Formula & Symmetry & Case & Theory & Remark & Result \\
\hline
H-terminated Si(100)-(2×1) (one H per dimer atom) & - & band of the antisymmetric deformation of CH3 bonded to C (mixed with the scissor of CH2 bonded to C and N; antisymmetric deformation of CH3 bonded to N; 7 modes per cell) at the reacting site after the step Si-H* + Hf(NEtMe)4 → Si-Hf(NEtMe)3* + HNEtMe, 1.2 nm² cell & DFT-PBEsol & not checked against measurements; the product may have lower forms; rough, from few k-points & infrared intensity (per cell, summed over both in-plane directions) 100 km/mol \\
AlH(CH$_{3}$)$_{2}$Br* + TiBr$_{3}$* -> Al(CH$_{3}$)$_{2}$Br* + TiHBr$_{3}$* on γ-TiAl(110) with Al termination & - & - & harmonic transition-state theory on rev-vdW-DF2 & this method missed its lab check on barriers; a bond is so stretched that an adsorbate may be little more than its pieces; close to its periodic image, so may depend on the cell's size; the barrier may be far too high, as the path may not begin at the reactant's lowest pose; only an estimate, as no saddle converged & log10 of the forward rate constant in s⁻¹ (200 °C, per site at unit coverages) 7.9; log10 of the forward rate constant in s⁻¹ (300 °C, per site at unit coverages) 8.7; log10 of the forward rate constant in s⁻¹ (400 °C, per site at unit coverages) 9.2 \\
monoclinic HfO$_{2}$ & P2$_{1}$/c & N at an interstitial site (N$_\text{i}$), charge +2, C1 symmetry, local vibrational mode: the highest of 2 & DFT (r2SCAN) & its lab check passed, but had no case like this & harmonic wavenumber 1090 cm-1; harmonic wavenumber (¹⁵N in place of ¹⁴N at the defect's N) 1067 cm-1 \\
amorphous In-Ga-Zn oxide (In:Ga:Zn = 4:2:3) & - & O atom (bonded to 1 In, 1 Ga and 2 Zn; 2.91 Å from the defect) at an O vacancy (charge 0; the missing O was bonded to 1 In, 1 Ga and 1 Zn; nearest metals Ga at 1.6 Å, Zn at 1.7 Å, In at 2.3 Å, In at 3.0 Å and Zn at 3.1 Å) & HSE06 on r2SCAN geometries & such values missed their lab check; a learned potential made the glass & quadrupole coupling C_Q of ¹⁷O 1.29 MHz \\
a-InGaZnO$_{4}$ with 6.9 OH/nm² & - & etch step *Zn + *OH + HBr(g) → *Zn-Br + H2O(g) (HBr turning OH into H2O, with its Br going to Zn), 1.16 nm² cell & r2SCAN+rVV10 & not checked against measurements; no saddle was found; one patch of a glass that a learned potential made; the surface is metastable, as it has a lower form & activation barrier (from the start of the path) 0.00 eV; overall barrier (largest rise from any state to a later one, desorption included) 0.29 eV \\
pristine W(110) & - & methanethiol adsorbed, 1.13 nm² cell & r2SCAN+rVV10 & - & molecular adsorption energy (negative if bound) -1.90 eV \\
Y-substituted wurtzite AlN (16.7% cation-site substitution) & - & (0001) film at +2% biaxial strain, one quasi-random Al40Y8N48 cell & r2SCAN+rVV10 & not checked against measurements & longitudinal sound speed along c at open circuit 9.09 km/s \\
the reaction Ru(CH3C(CH2)CH3)Cl3* → RuCl3* + CH3C(CH2)CH3* on Al-terminated RuAl(100) & - & - & RPBE//rev-vdW-DF2 & this method puts whole depositions too far uphill; a bond is so stretched that an adsorbate may be little more than its pieces & reaction energy (each species adsorbed separately) 0.48 eV \\
formation of SiCl$_{3}$ and SiH$_{3}$Cl from SiCl$_{4}$ and SiH$_{3}$ via gas-phase abstraction & - & - & PW6B95-D3(BJ)//ωB97X-D3(BJ) & - & reaction enthalpy at 298 K -4.6 kJ/mol \\
a-SiO$_{2}$ (4.1 OH/nm²) & - & (cyclopentadienyl)tris(dimethylamido)hafnium adsorbed on a full inhibitor layer of butyltrihydroxysilane (bound by Si(nBu)(OH)3 + H* → SiC4H11O2* + H2O; 2.8 per nm²), 1.45 nm² cell & optB88-vdW//r2SCAN+rVV10 & not checked against measurements; one patch of a glass that a learned potential made; the slab has a lower form & molecular adsorption energy (negative if bound) -1.33 eV \\
isolated neutral Ar–Ta diatomic system & - & lowest electronic state found, spin-unrestricted & scalar-relativistic r2SCAN & - & net number of unpaired spins (1.3 Å apart) 3; net number of unpaired spins (1.4 Å apart) 3; net number of unpaired spins (1.5 Å apart) 3; net number of unpaired spins (1.6 Å apart) 3; net number of unpaired spins (1.8 Å apart) 3; net number of unpaired spins (2 Å apart) 3 \\
tin silicate model compound Si(OH)$_{3}$-OSn(OH)$_{3}$ undergoing H$_{3}$PO$_{4}$-facilitated Si–O hydrolysis in water & - & 3 further explicit waters, etchant at 1 mol/L, associative path & PBE0-D3(BJ)/SMD//B3LYP-D4 & this method missed its lab check; includes the metal's uptake of water; the metal may hold too few waters; forms with a further bridge, which can be much lower, were left out & Gibbs energy of the reactant complex relative to the separated reactants (25 °C) -36.0 kJ/mol; Gibbs energy of the first transition state relative to the separated reactants (Si-O forms, 25 °C) 30.4 kJ/mol; Gibbs energy of the first intermediate relative to the separated reactants (adduct, 25 °C) 20.0 kJ/mol; Gibbs energy of the second transition state relative to the separated reactants (H transfer, 25 °C) 20.4 kJ/mol; Gibbs energy of the second intermediate relative to the separated reactants (adduct, 25 °C) 21.8 kJ/mol; Gibbs energy of the third intermediate relative to the separated reactants (adduct, 25 °C) 8.3 kJ/mol \\
Si0.5Ge0.5(100)-(2×1), with one Cl on each dimer atom & - & etch step (*Ge)SiCl3 → *GeCl + SiCl2(g) (SiCl2 leaving; once the site has reacted with 2 Cl2), at the Si that starts bonded to Cl at 2.07, Cl at 2.07, Cl at 2.08, Cl at 2.69 and Ge at 2.55 Å, whose 2.07 Å bond breaks, whose 2.55 Å bond breaks, 1.22 nm² cell & HSE06-D3(BJ)//r2SCAN+rVV10 with a ωB97M-V cluster correction & r2SCAN+rVV10 missed its lab check on barriers; includes the strain of a crowded layer; may include the relief of strain in an etched pit; one random arrangement of the alloy; other bonds change too & reverse barrier (from the adsorbed products) 0.23 eV \\
HF on OH-terminated hexagonal La$_{2}$O$_{3}$(0001) with 10.0 OH per square nanometre & - & coverage 0.83 per nm², reacted: split into F (on La) and H (on O), 1 F-H bond opened & HSE06-D3//r2SCAN+rVV10 & not checked against measurements; one of several forms of this termination; the surface is metastable, as it has a lower form; other products may be lower & reactive adsorption energy from the gas (negative if exothermic) -1.67 eV \\
cubic BAs & - & N dopant on an As site (N$_\text{As}$) & G0W0 from r2SCAN + r2SCAN relaxation energies & not converged with the cell's size; not checked against measurements & transition level above valence band (0/-1) 1.89 eV \\
single Zn_Ru defect on a site 0.8 Å under the stepped (10$\bar{1}$5) surface of Ru & - & - & rev-vdW-DF2 & this method missed its lab check on pure metals & substitution energy (Zn taken from solid Zn, Ru returned to solid Ru) -0.65 eV; segregation energy (from the like site 3.9 Å deep, negative if this site is favored) -1.08 eV \\